{"compound": "tetragonal La3AuGa2 intermetallic", "space_group": "P4/mmm", "system": "-0.75% biaxial strain in the (001) plane", "method": "r²SCAN", "lattice constant a [Å]": 3.672, "lattice constant c [Å]": 11.90, "density [g/cm³]": 7.796, "mean distance to the nearest neighbour [Å]": 3.254, "shortest distance from Ga to its first shell of neighbours [Å]": 3.241, "longest distance from Ga to its first shell of neighbours [Å]": 3.296}
{"compound": "monoclinic ordered Mg2Ta0.5Nb0.5N3", "space_group": "Cm", "system": "at 2.5 GPa", "method": "r²SCAN", "lattice constant a [Å]": 6.379, "lattice constant b [Å]": 10.52, "lattice constant c [Å]": 4.309, "density [g/cm³]": 5.228, "mean distance to the nearest neighbour [Å]": 2.001, "shortest distance from Nb to its first shell of neighbours [Å]": 1.911}
{"compound": "NiCu2", "space_group": "P-3m1", "method": "r²SCAN", "lattice constant a [Å]": 2.494, "lattice constant c [Å]": 6.140, "density [g/cm³]": 9.330, "mean distance to the nearest neighbour [Å]": 2.489}
{"compound": "cubic tin(IV) fluoride", "space_group": "I-43m", "system": "at 6 GPa", "method": "r2SCAN+D3(BJ)", "lattice constant a [Å]": 4.848, "density [g/cm³]": 5.674, "experimental value": "SnF4 (tetragonal, I4/mmm) at ambient pressure: density = 4.78 g/cm³ (298 K)"}